Simulation summary

Crystal	Symmetry	Case	Functional	Remark	Isotropic ²⁷Al hyperfine coupling a [MHz]	Axial ²⁷Al hyperfine coupling b (A∥ = a + 2b) [MHz]
α-Al$_2$O$_3$	R$\bar{3}$c	substitutional zinc on the aluminum site neighboring substitutional zirconium on the aluminum site, charge -1, spin 1/2, about C1 symmetry, nucleus: Al with 6 O at 1.85 to 2.01 Å, 3.52 Å from the atom with the most spin	DFT-HSE06	the isotropic part lacks core polarization	23.3	1.33
AlN	-	substitutional lithium on the aluminum site neighboring substitutional silicon on the aluminum site, charge 0, spin 1/2, about C1 symmetry, nucleus: Al with 4 N at 1.87 to 1.91 Å, 1.89 Å from the atom with the most spin, the lower in isotropic coupling's size of 2 such	DD-PBE0 on HSE06 geometries	the isotropic part lacks core polarization	-26.4	0.95